Computed values

At the ωB97M-V/SMD//B3LYP-D4 level, the second intermediate in the aqueous cleavage of the Si-N bond of Si(OH)F2-NHSiH3 (a cluster model of silicon nitride) by HF with H3PO4 (3 further explicit waters, etchant at 1 mol/L, its parts already together, associative path; at this point: adduct) shows a Si-N Wiberg bond order (bond to the leaving group) of 0.46, an intrinsic atomic orbital charge on the central Si of 2.01 e and an intrinsic atomic orbital charge on the leaving N of -0.95 e. At the B3LYP-D4/C-PCM level, the second transition state in the aqueous cleavage of the Sn-O bond of Sn(OH)3-OIn(OH)2(H2O) (a cluster model of an oxide of In, Ga, Zn or Sn, such as IGZO or ITO) by HF (3 further explicit waters, etchant at 1 mol/L, a path on which the metal first binds the new group; at this point: Sn-O breaks) shows a magnitude of the imaginary frequency of 89 cm-1.